Simulation summary

YPdGe2 (space group P21/m) | r2SCAN | volume: 19.4 Å³ per atom
AlGaAg6 (space group P4/mmm), neutral oxygen interstitial (O_i), 32-atom host supercell | r²SCAN+D3(BJ)-ATM | mean density of states in a window of roughly ±0.4 eV centred on EF: 0.262 states/eV per atom
InCu2Ca (space group Pmma), (001)-oriented surface, 14.3 Å thick | PBEsol | workfunction: 3.57 eV
MgSc2GeO6 (space group R3), Sb substituting for Ge, 14.3% Sb | CAM-B3LYP (remark: doubtful) | theoretical maximum gap around the Fermi energy: 4.436 eV
GeAs2Te4 (space group R-3m), thallium-on-germanium substitution (Tl_Ge), 1 out of 4 | r²SCAN+rVV10 | length of lattice vector a: 4.131 angstrom | lattice constant c: 39.99 angstrom | avg. dopant–NN distance (6 neighbors): 3.095 angstrom | relative variation of the volume per atom: 0.980 %
Ga4Ir2Sr3 (space group C2/m) | PET-OMat-S (machine-learned potential) | ΔHf: -0.48 eV/atom
V3Mg2O8 (space group C2/m) | r2SCAN | ΔHf: -2.73 eV/atom
W3V (space group Fm-3m), (110)-oriented surface, 6.6 Å thick | PBEsol | workfunction: 4.89 eV